Calculations on the reaction Ru(EtCp)* + H2 → RuH(EtCp)* + H* (with that H on an atom that held the fragment) on TiN(111), with a full layer of O in the places of the next N, and H on one O in three, carrying the product of O-H* + Ru(EtCp)2 → O-Ru(EtCp)* + EtCpH (0.93 nm² cell, gas at 10 Pa) with transition-state theory on optB88-vdW//r2SCAN+rVV10 (remark: not checked against measurements; the precursor's own reaction is doubtful; the reference surface relaxed to a lower form) yield an Arrhenius activation energy of the surface reaction starting from the adsorbed state at 250 °C of 0.60 eV, a log10 of the surface reaction rate constant relative to the adsorbed state, k in s⁻¹, T = 250 °C of 5.3 and a log10 of forward reaction events per site per second at 250 °C, disregarding the reverse reaction of -2.2.

With transition-state theory on optB88-vdW//r2SCAN+rVV10, we obtain for the reaction Ru(tmm)(CO)3 → Ru(tmm)(CO)2* + CO* (Ru(tmm)(CO)3 = tricarbonyl(trimethylenemethane)ruthenium) at a full inhibitor layer of p-toluidine (bound by toluidine → C7H8N* + ½ H2; 4.0 per nm²) on pristine Cu(111) (1.48 nm² supercell, gas pressure 10 Pa) (remark: not checked against measurements; a surface atom is drawn up, over an unknown barrier; an unconfirmed saddle; the inhibitors move aside, over an unknown barrier; with estimated vibrations) an Arrhenius activation energy of the surface reaction starting from the adsorbed state at 250 °C of 1.78 eV, a log10 of the surface reaction rate constant relative to the adsorbed state, k in s⁻¹, T = 250 °C of -4.6, a log10 kr (reverse reaction, kr in s⁻¹) at 250 °C of 8.5 and a log10 of forward reaction events per site per second at 250 °C, disregarding the reverse reaction of -13.6.

With transition-state theory on optB88-vdW//r2SCAN+rVV10, we obtain for the reaction [C6H5N]H* + Hf(NEtMe)4 → [C6H5N]Hf(NEtMe)3* + HNEtMe (Hf(NEtMe)4 = tetrakis(ethylmethylamido)hafnium) at a full inhibitor layer of aniline (bound by aniline → C6H6N* + ½ H2; 2.7 per nm²) on pristine W(110) (1.48 nm² supercell, gas pressure 10 Pa) (remark: not checked against measurements; with estimated vibrations) an Arrhenius activation energy of the surface reaction starting from the adsorbed state at 250 °C of 0.66 eV, a log10 of the surface reaction rate constant relative to the adsorbed state, k in s⁻¹, T = 250 °C of 3.0, a log10 kr (reverse reaction, kr in s⁻¹) at 250 °C of 11.4 and a log10 of the reactive sticking coefficient at 250 °C of -6.6.

With transition-state theory on rev-vdW-DF2//r2SCAN+rVV10, we obtain for the reaction Mo(CO)2(NO)* + H2 → Mo(CO)(NO)(H2)* + CO on amorphous SiO2 with 4.1 OH per nm², carrying the product of O-H* + Mo(MeCp)(CO)2(NO) → O-Mo(CO)2(NO)* + MeCpH (1.45 nm² supercell, gas pressure 10 Pa) (remark: not checked against measurements; one patch of a glass that a learned potential made; the saddle may be that of another motion; the slab has a lower form) an Arrhenius activation energy of the surface reaction starting from the adsorbed state at 250 °C of 1.63 eV, a log10 of the surface reaction rate constant relative to the adsorbed state, k in s⁻¹, T = 250 °C of -2.5, a log10 kr (reverse reaction, kr in s⁻¹) at 250 °C of 11.3 and a log10 of the reactive sticking coefficient at 250 °C of -16.0.

With transition-state theory on optB88-vdW//r2SCAN+rVV10, we obtain for the reaction O-H* + Hf(NMe2)4 → O-Hf(NMe2)3* + HNMe2 (Hf(NMe2)4 = tetrakis(dimethylamido)hafnium) at a full inhibitor layer of dichlorodimethylsilane (bound by SiMe2Cl2 + H* → SiC2H6Cl* + HCl; 3.3 per nm²), less one molecule per cell, on amorphous HfO2 with 6.7 OH per nm² (1.19 nm² cell, gas at 10 Pa) (remark: not checked against measurements; one patch of a glass that a learned potential made; the top may be a constrained point on the way into the layer; with estimated vibrations) an Arrhenius activation energy of the surface reaction starting from the adsorbed state at 250 °C of 0.48 eV, a log10 of the surface reaction rate constant relative to the adsorbed state, k in s⁻¹, T = 250 °C of 4.1, a log10 kr (reverse reaction, kr in s⁻¹) at 250 °C of 6.9 and a log10 of the reactive sticking coefficient at 250 °C of -6.6.

Calculations on the reaction Ru(EtCp)2 → C14H17Ru* + H* (by C-H scission, on the surface's metal atoms; Ru(EtCp)2 = bis(ethylcyclopentadienyl)ruthenium) at a full inhibitor layer of aniline (bound by aniline → C6H6N* + ½ H2; 3.9 per nm²) on Mo(110)-(2×1)-O (0.5 ML, threefold hollow sites) (1.82 nm² supercell, gas pressure 10 Pa) with transition-state theory on r2SCAN+rVV10 (remark: not checked against measurements; with estimated vibrations) yield an Arrhenius activation energy of the surface reaction starting from the adsorbed state at 250 °C of 3.01 eV, a log10(ν / s⁻¹) of the reaction out of the adsorbed state at 250 °C of 13.5, a log10 of the surface reaction rate constant relative to the adsorbed state, k in s⁻¹, T = 250 °C of -15.5, a log10 kr (reverse reaction, kr in s⁻¹) at 250 °C of 8.4 and a log10 of the reactive sticking coefficient at 250 °C of -28.0.

With transition-state theory on ωB97M-V//r2SCAN+rVV10, we obtain for the reaction N-H* + HfCl4 → N-HfCl3* + HCl at a full inhibitor layer of pinacolborane (bound by HBpin + H* → BC6H12O2* + H2; 1.7 per nm²), less one molecule per cell, on amorphous Si3N4 with 4.3 NH2 and 4.3 NH per nm² (1.16 nm² cell, gas at 10 Pa) (remark: not checked against measurements; its edge-sharing tetrahedra may be unusually reactive; one patch of a glass that a learned potential made; the slab has a lower form; with estimated vibrations) an Arrhenius activation energy of the surface reaction starting from the adsorbed state at 250 °C of 0.91 eV, a log10 of the surface reaction rate constant relative to the adsorbed state, k in s⁻¹, T = 250 °C of 4.3, a log10 kr (reverse reaction, kr in s⁻¹) at 250 °C of 10.8, an EA (Arrhenius) for volatile product desorption at 250 °C of 0.41 eV, a log10 k_des (k_des in s⁻¹) for the gaseous product at 250 °C of 11.8 and a log10 of the reactive sticking coefficient at 250 °C of 0.0.

With transition-state theory on r2SCAN+rVV10, we obtain for the reaction C8H20NSi* + H2O → SiMe2(nBu)(NMe2) + OH* at a full inhibitor layer of butyl(dimethylamino)dimethylsilane (bound by SiMe2(nBu)(NMe2) → SiC8H20N* + ½ H2; 1.9 per nm²) on pristine Ru(0001) (1.57 nm² supercell, gas pressure 10 Pa) (remark: this method missed its lab check on layers' densities and losses) an Arrhenius activation energy of the surface reaction starting from the adsorbed state at 250 °C of 0.81 eV, a log10(ν / s⁻¹) of the reaction out of the adsorbed state at 250 °C of 12.8, a log10 of the surface reaction rate constant relative to the adsorbed state, k in s⁻¹, T = 250 °C of 5.0, a log10 kr (reverse reaction, kr in s⁻¹) at 250 °C of 6.4, an EA (Arrhenius) for volatile product desorption at 250 °C of 1.13 eV and a log10 A (s⁻¹) for desorption of the gaseous product at 250 °C of 19.2.